Task: estimate the HSE06-D3(BJ)//r2SCAN+rVV10 result for the reaction F* + HfCl4 → Cl* + HfFCl3 at a full inhibitor layer of aniline (bound by aniline → aniline*; 0.9 per nm²) on amorphous Al₂O₃ bearing 7.2 fluorine atoms per square nanometer (A = 1.11 nm² per cell) (remark: not checked against measurements; one patch of a glass that a learned potential made; the slab has a lower form).
Answer: transition-state energy referenced to the reactants at infinite separation -1.24 eV, activation energy Ea referenced to the adsorbed state 0.23 eV, ΔETS = ETS(with inhibitor) − ETS(without inhibitor), best site on each surface -0.42 eV and ΔE_rxn (separated reactants → separated products) -0.04 eV